DFT results

reaction H2O* + O* → 2 OH* on Mo(110) precovered with 10.7 O per nm², slab area 1.12 × 10⁻¹⁴ cm² per cell by harmonic transition-state theory on optB88-vdW//rev-vdW-DF2 (remark: the same calculation in rev-vdW-DF2 missed its lab check on clean surfaces' barriers; the layer has a lower arrangement that the search missed) → log10 of the reverse rate coefficient in s⁻¹ per surface site at 300 °C, for unit coverages of the reacting species 6.0
adsorbed NH3 + adsorbed Cl → adsorbed NH2 + adsorbed HCl on Si-terminated tetragonal MoSi2(112) by harmonic transition-state theory on optB88-vdW//rev-vdW-DF2 (remark: the same calculation in rev-vdW-DF2 missed its lab check on barriers) → log10 of the reverse rate coefficient in s⁻¹ per surface site at 300 °C, for unit coverages of the reacting species 12.5
reaction TiI4* + SiCl3* → TiI3* + SiCl3I* on Si-terminated C49-TiSi2(021) (axes a < c < b) by harmonic transition-state theory on r2SCAN+rVV10//rev-vdW-DF2 (remark: the same calculation in rev-vdW-DF2 missed its lab check on barriers; close to its periodic image, so may depend on the cell's size; further bonds break past the saddle) → log10 of the reverse rate coefficient in s⁻¹ per surface site at 300 °C, for unit coverages of the reacting species 11.2
reaction AlH(hfac)* → Al(hfac)* + H* on Ir(111), hfac: hexafluoroacetylacetonate by harmonic transition-state theory on r2SCAN+rVV10//rev-vdW-DF2 (remark: the same calculation in rev-vdW-DF2 missed its lab check on barriers; the barrier may be far too high, as the path may not begin at the reactant's lowest pose) → log10 of the reverse rate coefficient in s⁻¹ per surface site at 300 °C, for unit coverages of the reacting species 10.4
reaction Pt(CH3)(Cp)* → Pt(CH3)* + (Cp)* on Si-terminated PtSi(011) (axes b < a < c) by harmonic transition-state theory on r2SCAN+rVV10//rev-vdW-DF2 (remark: the same calculation in rev-vdW-DF2 missed its lab check on barriers) → log10 of the reverse rate coefficient in s⁻¹ per surface site at 300 °C, for unit coverages of the reacting species 5.9
reaction CuCl* → Cu* + Cl* on Al-terminated θ-CuAl2(001) precovered with 21.9 Cu per nm², slab area 1.46 × 10⁻¹⁴ cm² per cell by harmonic transition-state theory on RPBE//rev-vdW-DF2 (remark: the surface itself rearranges; the layer rearranges into a lower form than its reference; the layer has a lower arrangement that the search missed; the layer is metastable; no saddle was found on the path; may be too fast, as any rise to the separated fragments isn't counted; a reactant or product has no intact minimum) → log10 of the reverse rate coefficient in s⁻¹ per surface site at 300 °C, for unit coverages of the reacting species 10.5
formation of Mo(NH)* and CO* from Mo(NH)(CO)* on the Mo/N-terminated (001) facet of β-phase Mo2N by harmonic transition-state theory on RPBE//rev-vdW-DF2 (remark: the program warned about an electronic state; an earlier saddle may be higher) → log10 of the reverse rate coefficient in s⁻¹ per surface site at 300 °C, for unit coverages of the reacting species 9.7
reaction of adsorbed hfac with adsorbed CH3OH to give adsorbed Hhfac and adsorbed CH3O on Ru(0001), Hhfac: hexafluoroacetylacetone (enol), hfac: hexafluoroacetylacetonate by harmonic transition-state theory on optB88-vdW//rev-vdW-DF2 (remark: the same calculation in rev-vdW-DF2 missed its lab check on barriers) → log10 of the reverse rate coefficient in s⁻¹ per surface site at 300 °C, for unit coverages of the reacting species 11.1
OH* dissociation to H* and O* on the Si-terminated NbSi2(10-12) surface by harmonic transition-state theory on r2SCAN+rVV10//rev-vdW-DF2 (remark: the same calculation in rev-vdW-DF2 missed its lab check on barriers; the surface itself rearranges) → log10 of the reverse rate coefficient in s⁻¹ per surface site at 300 °C, for unit coverages of the reacting species -0.7
SiI3N(C(CH3)(NCH3))(CH3)* → Me-amd* + SiI3* on the Ni/Si-terminated NiSi(111) surface, Me-amd: N,N'-dimethylacetamidinate by harmonic transition-state theory on r2SCAN+rVV10//rev-vdW-DF2 (remark: the same calculation in rev-vdW-DF2 missed its lab check on barriers; a lower path, on which other bonds change too, may exist; only an estimate, as no saddle converged) → log10 of the reverse rate coefficient in s⁻¹ per surface site at 300 °C, for unit coverages of the reacting species -14.0, log10 of the reaction probability per gas-surface collision at 300 °C -3.9
the reaction Al(N(CH3)2)3* + TiCl4* → Al(N(CH3)2)3Cl* + TiCl3* on Al-terminated γ-TiAl(110) by harmonic transition-state theory on r2SCAN+rVV10//rev-vdW-DF2 (remark: the same calculation in rev-vdW-DF2 missed its lab check on barriers; the energy of spin polarization is rev-vdW-DF2's; the slab's lower magnetic state isn't used) → log10 of the reverse rate coefficient in s⁻¹ per surface site at 300 °C, for unit coverages of the reacting species 7.0
reaction Ti(N(CH3)2)Cl* → Ti(N(CH3)2)* + Cl* on Al-terminated Al3Ti(110) by harmonic transition-state theory on r2SCAN+rVV10//rev-vdW-DF2 (remark: the same calculation in rev-vdW-DF2 missed its lab check on barriers; the program warned about an electronic state) → log10 of the reverse rate coefficient in s⁻¹ per surface site at 300 °C, for unit coverages of the reacting species 12.5
surface reaction Co(TMEDA)Cl2(ads) + AlI3(ads) → Co(TMEDA)Cl(ads) + AlClI3(ads) on CoAl(110) with Al/Co termination, tmeda: tetramethylethylenediamine by harmonic transition-state theory on optB88-vdW//rev-vdW-DF2 (remark: the same calculation in rev-vdW-DF2 missed its lab check on barriers; only an estimate, as no saddle converged; further bonds break past the saddle) → log10 of the reverse rate coefficient in s⁻¹ per surface site at 300 °C, for unit coverages of the reacting species 11.5
surface reaction AlH3F_ads → AlH3_ads + F_ads on IrAl(110), Al/Ir termination by harmonic transition-state theory on r2SCAN+rVV10//rev-vdW-DF2 (remark: the same calculation in rev-vdW-DF2 missed its lab check on barriers; a bond is so stretched that an adsorbate may be little more than its pieces) → log10 of the reverse rate coefficient in s⁻¹ per surface site at 300 °C, for unit coverages of the reacting species 12.0
breakup of surface-bound Br2 into 2 adsorbed Br on TaSi2(10-12) terminated by Si by harmonic transition-state theory on rev-vdW-DF2 (remark: this method missed its lab check on barriers; the saddle is mainly another motion than the bond's breaking; a reactant or product has no intact minimum) → log10 of the reverse rate coefficient in s⁻¹ per surface site at 300 °C, for unit coverages of the reacting species -13.4
CO2(a) → CO(a) + O(a) on the Rh(211) facet by harmonic transition-state theory on RPBE//rev-vdW-DF2 → log10 of the reverse rate coefficient in s⁻¹ per surface site at 300 °C, for unit coverages of the reacting species -2.2, log10 of the reaction probability per gas-surface collision at 300 °C -11.5
the reaction ZnF2* → ZnF* + F* on W(110) by harmonic transition-state theory on rev-vdW-DF2 (remark: this method missed its lab check on barriers; no saddle, as the path falls straight to the products) → log10 of the reverse rate coefficient in s⁻¹ per surface site at 300 °C, for unit coverages of the reacting species 10.1, log10 of the reaction probability per gas-surface collision at 300 °C 0.0
ScCp2Cl dechlorination (ScCp2Cl* + Al(CH3)3* → ScCp2* + Al(CH3)3Cl*) over Al/Sc-terminated Al3Sc(111) by harmonic transition-state theory on optB88-vdW//rev-vdW-DF2 (remark: the same calculation in rev-vdW-DF2 missed its lab check on barriers; an adsorbate has partly split; a lower path, on which other bonds change too, may exist; only an estimate, as no saddle converged) → log10 of the reverse rate coefficient in s⁻¹ per surface site at 300 °C, for unit coverages of the reacting species 11.2